First-principles data

Compound; Case; Method; Mean length of its Hf-O bonds to the surface (before the kick) [Å]; Mean length of its Hf-F bonds to the surface (before the kick) [Å]; Hf-F bond length within the group (before the kick) [Å]; Total QTAIM charge of the group prior to recoil [e]; q(Hf) of the kicked atom (Bader partitioning, before recoil) [e]; Average Bader charge on the bonded F neighbours prior to recoil [e]
initially bare monoclinic HfO2(-111), then modified (O replaced by 2 F: 5.3 per nm²); recoil ejection of HfF from the surface, kick along the outward normal to the group HfF as a whole, which has 3 Hf-O and 4 Hf-F bonds to the surface and whose Hf lies 1.86 Å below the highest atom, 1.31 nm² cell at 0 K; DFT-r2SCAN; 2.17; 2.28; 1.87; 2.10; 2.74; -0.76